Simulation summary

KRu4O8 (I4/m) by r²SCAN -> real part of the dielectric function at 633 nm 2.0, imaginary part of the dielectric constant at a wavelength of 633 nm 6.5
La2Pt4In3Sn (P-4m2) by r²SCAN -> Pt–In nearest-neighbor distance 2.60 angstrom, Pt–Sn nearest-neighbor distance 2.69 angstrom, La–Pt nearest-neighbor distance 3.41 angstrom